Formula & System & Theory & Remark & Result \\
\hline
bare Mo(110) & reaction [O]* + Mo(NMe2)4 → NMe2* + [O]Mo(NMe2)3 (Mo(NMe2)4 = tetrakis(dimethylamido)molybdenum) at a full inhibitor layer of acetic acid (bound by AcOH → C2H3O* + O* + ½ H2; 3.9 per nm²), 1.54 nm² cell & optB88-vdW//r2SCAN+rVV10 & not checked against measurements; from a constrained structure, not a true saddle; the adsorbed precursor is ionized, so this holds only at about one per cell; the true top may be higher & activation barrier (from the adsorbed state) 1.59 eV \\
GaAs(110), with one OH on each top Ga and one H on each top As & etch step *Ga + *OH + HF(g) → *Ga-F + H2O(g) (HF turning OH into H2O), 1.35 nm² cell & r2SCAN+rVV10 & not checked against measurements; the surface is metastable, as it has a lower form & activation barrier (from the adsorbed state) 0.31 eV; transition-state energy (relative to the separated reactants) -0.59 eV; reverse barrier (from the adsorbed products) 0.41 eV; overall barrier (largest rise from any state to a later one, desorption included) 0.60 eV \\
hydroxylated m-HfO2(001) (7.6 bridging OH nm⁻²) & reaction O-H* + (O)2HfCl2* → (O)3HfCl* + HCl (later ligand exchange; following O-H* + HfCl4 → O-HfCl3* + HCl and then O-H* + O-HfCl3* → (O)2HfCl2* + HCl; the grafted Hf is bonded to three O of the surface; one surface proton has also moved), cell cross-section 1.06 nm² parallel to the surface & HSE06-D3(BJ)//r2SCAN+rVV10 & r2SCAN+rVV10 missed its lab check on barriers; may be largely strain; the saddle may be that of another motion & activation barrier 1.51 eV; reverse barrier (from an intermediate) 0.47 eV; overall barrier (largest rise from any state to a later one, desorption included) 1.85 eV \\
hydroxylated α-Al2O3(1-102), with 4.1 terminal OH and 4.1 bridging OH per nm² & reaction O-H* + HfCl4 → O-HfCl3* + HCl (first ligand exchange), cell cross-section 1.22 nm² parallel to the surface & RPBE//r2SCAN+rVV10 & r2SCAN+rVV10 missed its lab check on barriers & activation barrier (from an intermediate) 1.25 eV; transition-state energy (relative to the separated reactants) 0.11 eV; reverse barrier (from an intermediate) 1.42 eV; overall barrier (largest rise from any state to a later one, desorption included) 1.25 eV \\
clean Si(001)-(2×1) apart from the reaction site & reaction GaCH3* → Ga* + CH3* (decomposition of an adsorbed fragment; the group's CH3 moves to a surface Si atom that is two bonds from its site) bridging the two atoms of one dimer (Si and Si), cell cross-section 2.36 nm² parallel to the surface & rev-vdW-DF2//r2SCAN+rVV10 & r2SCAN+rVV10 missed its lab check on barriers; the surface rearranged as it relaxed & activation barrier (from the start of the path) 0.84 eV; reverse barrier 1.93 eV \\
Si0.5Ge0.5(100)-(2×1), with one F on each dimer atom & etch step (*Ge)2(*SiF)GeF + HF(g) → (*Ge)2GeF2 + *SiHF (HF breaking the Ge-Si dimer bond), simulation cell with a 1.22 nm² cross-section parallel to the surface & RPBE//r2SCAN+rVV10 & r2SCAN+rVV10 missed its lab check on barriers; one random arrangement of the alloy & activation barrier (from the adsorbed state) 1.44 eV; transition-state energy (relative to the separated reactants) 1.43 eV; reverse barrier 1.65 eV \\
pristine TiN(100) & reaction BuCCH → C6H9* + H* (by C-H scission, on the surface's metal atoms; BuCCH = 1-hexyne), cell footprint 1.16 nm² & RPBE//r2SCAN+rVV10 & r2SCAN+rVV10 missed its lab check on barriers & activation barrier (from the adsorbed state) 1.22 eV; transition-state energy (relative to the separated reactants) 1.51 eV \\
clean MgO(100) & etch step *OH + *OH → *O + H2O(g) (H2O forming from OH and a neighbouring OH; once the site has reacted with 2 HBr), computational cell spanning 1.41 nm² in the surface plane & r2SCAN+rVV10 & not checked against measurements; a higher saddle may lie on the way; the initial surface may have a lower form; the saddle covers only a later part of the step & activation barrier 1.60 eV; overall barrier (largest rise from any state to a later one, desorption included) 1.99 eV \\
bare (0001) face of ruthenium & reaction benzotriazole → C6H4N3* + H* (by C-H scission), cell footprint 1.01 nm² & optB88-vdW//r2SCAN+rVV10 & r2SCAN+rVV10 missed its lab check on barriers & activation barrier (from the adsorbed state) 0.87 eV; transition-state energy (relative to the separated reactants) -1.58 eV \\
SrO termination of the clean tetragonal SrTiO3(001) surface & etch step *Sr + *OH + HCl(g) → *Sr-Cl + H2O(g) (HCl turning OH into H2O, with its Cl going to Sr; once the site has reacted with 1 HCl), simulation cell with a 1.21 nm² cross-section parallel to the surface & RPBE//r2SCAN+rVV10 & not checked against measurements; a barrierless path may exist; a higher saddle may lie on the way; the saddle covers only a later part of the step & activation barrier (from the adsorbed state) 0.38 eV; transition-state energy (relative to the separated reactants) -0.12 eV; overall barrier (largest rise from any state to a later one, desorption included) 0.59 eV \\
α-cristobalite SiO2(101) with 4.9 single silanols per nm² & etch step (*O)3SiF + HF(g) → (*O)2SiF2 + *OH (HF breaking the Si-O back bond, with a neighbouring group of the surface as the proton's relay), 1.63 nm² cell & RPBE//r2SCAN+rVV10 & r2SCAN+rVV10 missed its lab check on barriers & activation barrier (from the adsorbed state) 2.09 eV; transition-state energy (relative to the separated reactants) 1.73 eV; reverse barrier 1.15 eV \\
hydrogen-passivated (2×1) reconstruction of the germanium (001) surface, outside the reaction site & reaction PH3(g) → PH2* + H* (dissociative adsorption) at the two atoms of one dimer (bare Ge and bare Ge), cell cross-section 2.56 nm² parallel to the surface & HSE06-D3(BJ)//r2SCAN+rVV10 & r2SCAN+rVV10 missed its lab check on barriers & activation barrier (from the adsorbed state) 0.86 eV; transition-state energy (relative to the separated reactants) -0.21 eV; reverse barrier 1.58 eV \\
clean GaN(11-20) & reaction GaCl3(g) → GaCl2* + Cl* (dissociative adsorption; GaCl2 goes to the Ga atom and Cl to the N atom) at two bonded surface atoms (bare Ga and bare N), 1.14 nm² cell & RPBE//r2SCAN+rVV10 & r2SCAN+rVV10 missed its lab check on barriers; a lower path may exist; its electronic state is in doubt & activation barrier (from the adsorbed state) 3.19 eV; transition-state energy (relative to the separated reactants) 1.62 eV \\
(0001) face of beta-Si3N4 carrying 6.0 OH and 6.0 NH groups per square nanometer & etch step (*N)2(*NH)SiF + HF(g) + NH3(g) → (*N)(*NH)SiF2 + *NH + NH3(g) (HF breaking the Si-N back bond (to *N), with NH3 as the proton's relay), computational cell spanning 1.50 nm² in the surface plane & rev-vdW-DF2//r2SCAN+rVV10 & r2SCAN+rVV10 missed its lab check on barriers; the surface is metastable, as it has a lower form & activation barrier (from the adsorbed state) 1.02 eV; transition-state energy (relative to the separated reactants) -0.31 eV; reverse barrier (from the adsorbed products) 0.04 eV \\
Si(001)-2×1 surface with a single subsurface P atom beneath the reactive site, otherwise clean & reaction PH2* → PH* + H* (decomposition of an adsorbed fragment; the group's H moves to a surface Si atom that is two bonds from its site, and its P atom bonds to a surface Si atom that is two bonds from its site) at the two atoms of one dimer (Si-PH2 and Si-H), cell cross-section 2.36 nm² parallel to the surface & r2SCAN+rVV10 & this method missed its lab check on barriers; a bare dimer is flat rather than buckled in some state & activation barrier 0.66 eV; reverse barrier 0.84 eV \\
AlN(10-10), with one NH2 on each top Al and one H on each top N & reaction N-H* + SiH2Cl2 → N-SiH2Cl* + HCl (first ligand exchange), 0.93 nm² cell & ωB97M-V//r2SCAN+rVV10 & r2SCAN+rVV10 missed its lab check on barriers; a barrierless path may exist; a higher saddle may lie on the way; the saddle may be that of another motion & activation barrier (from the adsorbed state) 1.28 eV; transition-state energy (relative to the separated reactants) 0.27 eV; reverse barrier (from an intermediate) 1.52 eV; overall barrier (largest rise from any state to a later one, desorption included) 1.28 eV \\
organosilicate glass (SiCOH) with CH2 as a quarter of its bridges (modelled as Si32C16O48H32) & reaction Si-C + H2O → Si-OH + H-C of one molecule with one Si-C bond, at the bond with the lowest transition state found & PBE0-D3(BJ) on r2SCAN+rVV10 geometries & barely checked against measurements; the glass is a bond-switching model; probably about 0.2 eV too low, to judge by coupled cluster on molecules & activation barrier (from the molecule's lowest state beside the bond) 2.10 eV \\
Ir(111) with a terrace Br coverage of 3.9 nm⁻² & etch step *IrBr + *Br → IrBr2(g) (the Ir is an adatom, and takes Br from the terrace), simulation cell with a 1.02 nm² cross-section parallel to the surface & r2SCAN+rVV10 & not checked against measurements & activation barrier 0.05 eV; reverse barrier (from the adsorbed products) 0.15 eV \\
a-InGaZnO4 with 6.9 OH/nm² & reaction O-Ta(NMe2)4* + H2O → O-Ta(NMe2)3(OH)* + HNMe2 (co-reactant's ligand exchange; following O-H* + Ta(NMe2)5 → O-Ta(NMe2)4* + HNMe2; the grafted Ta is bonded to two O of the surface), cell cross-section 1.16 nm² parallel to the surface & RPBE//r2SCAN+rVV10 & r2SCAN+rVV10 missed its lab check on barriers; a higher saddle may lie on the way; a lower path may exist; one patch of a glass that a learned potential made; the barrier may be largely the molecule's release from another site & activation barrier (from the adsorbed state) 1.34 eV; transition-state energy (relative to the separated reactants) 1.13 eV; reverse barrier (from the adsorbed products) 2.24 eV \\
La2O3 (0001) (hexagonal, hydroxylated, 10.0 OH/nm²) & reaction O-H* + O-Hf(NEtMe)3* → (O)2Hf(NEtMe)2* + HNEtMe (later ligand exchange; following O-H* + Hf(NEtMe)4 → O-Hf(NEtMe)3* + HNEtMe; the grafted Hf is bonded to one O and one OH of the surface), cell cross-section 1.20 nm² parallel to the surface & rev-vdW-DF2//r2SCAN+rVV10 & r2SCAN+rVV10 missed its lab check on barriers & activation barrier 0.29 eV; reverse barrier (from the adsorbed products) 0.75 eV; overall barrier (largest rise from any state to a later one, desorption included) 0.69 eV \\
a-TiO2 (4.1 OH/nm²) & reaction C6H6N* + H2 → aniline + H* at a full inhibitor layer of aniline (bound by aniline + OH* → C6H6N* + H2O; 2.7 per nm²), cell footprint 1.46 nm² & rev-vdW-DF2//r2SCAN+rVV10 & r2SCAN+rVV10 missed its lab check on layers' densities and losses; one patch of a glass that a learned potential made & activation barrier (from the adsorbed state) 1.17 eV; transition-state energy (relative to the separated reactants) 1.03 eV; reaction energy (from the separated reactants to the adsorbed products) 0.32 eV; reaction energy (from the separated reactants to the separated products) 1.38 eV; desorption energy of the gaseous product 1.06 eV \\
bare WC(0001), ending in W & reaction aniline → NHPh* + H* (by N-H scission), 0.88 nm² cell & rev-vdW-DF2//r2SCAN+rVV10 & r2SCAN+rVV10 missed its lab check on barriers & activation barrier (from the adsorbed state) 0.92 eV; transition-state energy (relative to the separated reactants) -2.21 eV \\
bare C54-TiSi2(001) & reaction Ru(chd)(CO)3 → Ru(chd)(CO)2* + CO* (with further changes of bonds; Ru(chd)(CO)3 = tricarbonyl(1,3-cyclohexadiene)ruthenium), 1.57 nm² cell & optB88-vdW//r2SCAN+rVV10 & r2SCAN+rVV10 missed its lab check on barriers; includes a rearrangement of the surface; other bonds change too; the adsorbed molecule has a nearly broken bond; the slab has a lower form & activation barrier (from the adsorbed state) 0.75 eV \\
a-Ta2O5 (4.7 OH/nm²) & reaction O-H* + MoO2(acac)2 → O-MoO(OH)(acac)2* (MoO2(acac)2 = bis(acetylacetonato)dioxomolybdenum), cell footprint 1.27 nm² & ωB97M-V//r2SCAN+rVV10 & r2SCAN+rVV10 missed its lab check on barriers; one patch of a glass that a learned potential made; the slab has a lower form & activation barrier (from the adsorbed state) 1.27 eV; transition-state energy (relative to the separated reactants) -0.66 eV \\